orthorhombic AgAl$_3$Te$_5$ [C222$_1$]
functional: r2SCAN
formation energy: -0.49 eV/atom

cubic Be$_4$FeZn [F$\bar{4}$3m]
functional: r2SCAN
mean atomic volume: 9.2 Å^3/atom

hexagonal As$_3$BHf$_5$ [P6$_3$/mcm]
functional: r2SCAN+rVV10
formation energy: -0.99 eV/atom

MnO(SO4) [Pnma]
functional: r2SCAN+U
shear modulus: 62.2 GPa
E: 153 GPa